Task: estimate the WC result for F$_{\mathrm{N}}$ (site 2 of 4) in Nb$_6$TaN$_7$ (#187) (x_F = 14.3%) (remark: doubtful).
Answer: net spin magnetization integrated over the cell 0.144 Bohr magnetons and largest atomic spin magnetic moment 0.063 Bohr magnetons

Task: estimate the r2SCAN meta-GGA result for TaTiC$_2$ (#10).
Answer: cell parameter a 5.391 angstrom, b 3.118 angstrom, cell length c 7.631 angstrom, density 9.819 g/cm3, mean nearest-neighbour distance 2.177 angstrom and angle between the a and c axes of the conventional cell 90.06 deg

Q: What does DFT (PBE) give for an AlGaO$_3$(0001) slab (#148) (17.7-Å-thick slab) (remark: doubtful: it includes the strain energy of another functional's geometry)?
A: The surface formation energy is 1.29 J/m^2.

Task: estimate the DFT (PBE) result for Ti replacing vanadium in Li2CuVS4 (P-42m) (1 in 4) (remark: doubtful: it includes the strain energy of another functional's geometry).
Answer: substitutional energy -0.06 eV

Q: What does r2SCAN meta-GGA give for an ordered Mg$_2$Si$_{0.5}$Ge$_{0.5}$(101) slab (#123) (14.5-Å-thick slab)?
A: The IP is 3.33 eV.

Task: estimate the DFT-LDA result for a PdPtGeSi(010) slab (#11) (3.6-Å-thick slab).
Answer: electronic DOS in a window of about ±0.2 eV centered on the Fermi energy 0.632 states/eV per atom

Task: estimate the DFT (PBE) result for an ultrathin sheet of WSSe (#44) (2 ML).
Answer: electron affinity χ 3.77 eV

Q: What does PBE+D3 give for an ultrathin sheet of PbSiN$_2$ (#156) (1-layer)?
A: The computed smallest valence-to-conduction band gap at the same k-point is 1.792 eV.